{"formula": "K2RbOBr", "sg": "P4/mmm", "xc": "r²SCAN+rVV10", "average volume per atom [Å^3/atom]": 29}
{"formula": "La2Pd3ZnGe4", "sg": "P-4m2", "xc": "r2SCAN", "average volume per atom [Å^3/atom]": 20}
{"formula": "PuKRbO4", "sg": "Cmcm", "xc": "r2SCAN", "average volume per atom [Å^3/atom]": 18}
{"formula": "BiCdSb", "sg": "P-1", "xc": "r²SCAN+rVV10", "average volume per atom [Å^3/atom]": 30}
{"formula": "Zn2LiK3H8", "sg": "P-3m1", "xc": "r2SCAN", "average volume per atom [Å^3/atom]": 14}
{"formula": "CdTl2LiCl5", "sg": "Cmc21", "xc": "r²SCAN+rVV10", "average volume per atom [Å^3/atom]": 26}
{"formula": "RbIF2", "sg": "R-3m", "xc": "r2SCAN", "average volume per atom [Å^3/atom]": 29}
{"formula": "ZrHf3C2", "sg": "R-3m", "xc": "r2SCAN", "average volume per atom [Å^3/atom]": 17}
{"formula": "SnZnRh4Sc2", "sg": "R-3m", "xc": "r2SCAN", "average volume per atom [Å^3/atom]": 16}
{"formula": "AmLaN2", "sg": "R-3m", "xc": "r2SCAN", "average volume per atom [Å^3/atom]": 17}
{"formula": "Ru4VGe3", "sg": "I4/mmm", "xc": "r2SCAN", "average volume per atom [Å^3/atom]": 14}
{"formula": "SnAu4Ba2Sb3", "sg": "P-4m2", "xc": "r²SCAN+rVV10", "average volume per atom [Å^3/atom]": 26}